First-principles data

[PET-MAD-S 1.6 (machine-learned potential)] In2CTe (R3m, #160): atomic volume = 24.8 Å³/atom
[MACE-MPA-0 (machine-learned potential)] Ta4Nb2O15 (Cm): atomic volume = 13.4 Å³/atom